Q: What does r2SCAN meta-GGA give for Ca2Bi2O7 in Imma?
A: The shear modulus is 69 GPa and the Young's modulus is 174 GPa.

Q: What does r2SCAN meta-GGA give for LiTbP4O12 (lithium terbium tetraphosphate) in C2/c?
A: The shear modulus is 39 GPa and the Young's modulus is 96 GPa.

Q: What does r2SCAN meta-GGA give for Zn2CdO3 in Cc?
A: The shear modulus is 30 GPa and the Young's modulus is 84 GPa.

Q: What does r2SCAN meta-GGA give for Rh2Te3O9 in Pnma?
A: The shear modulus is 37 GPa and the Young's modulus is 89 GPa.

Task: estimate the r²SCAN+rVV10 result for SrMgSbF in R-3m.
Answer: shear modulus 25 GPa and Young's modulus 64 GPa

Task: estimate the r2SCAN meta-GGA result for VZn3Ga3 in R-3m.
Answer: shear modulus 64 GPa and Young's modulus 159 GPa

Q: What does r2SCAN meta-GGA give for Au2Ta3C2 in P-3m1?
A: The shear modulus is 66 GPa and the Young's modulus is 179 GPa.

Q: What does r2SCAN meta-GGA give for MnTa48Si15 in P1?
A: The shear modulus is 93 GPa and the Young's modulus is 245 GPa.

Q: What does r²SCAN+rVV10 give for InSCl in R3m?
A: The shear modulus is 12 GPa and the Young's modulus is 32 GPa.

Task: estimate the r²SCAN+U result for AuMn2LaTe2O12 in P-1.
Answer: shear modulus 49 GPa and Young's modulus 129 GPa

Task: estimate the r2SCAN meta-GGA result for ordered NiSn0.5Ge0.5 in Pmmn.
Answer: shear modulus 39 GPa and Young's modulus 107 GPa

Task: estimate the r2SCAN meta-GGA result for V4Mn5Al in P4/m.
Answer: shear modulus 82 GPa and Young's modulus 191 GPa

Q: What does r2SCAN meta-GGA give for AlPdRuSi in P4/mmm?
A: The shear modulus is 59 GPa and the Young's modulus is 158 GPa.

Task: estimate the r²SCAN+U result for SrMnP2O8 in C2/m.
Answer: shear modulus 57 GPa and Young's modulus 140 GPa

Task: estimate the r2SCAN meta-GGA result for Be2Ni9Ge2As2 in Fmm2.
Answer: shear modulus 49 GPa and Young's modulus 133 GPa

Task: estimate the r2SCAN meta-GGA result for IrHf2LuGeAs in Pmmn.
Answer: shear modulus 66 GPa and Young's modulus 169 GPa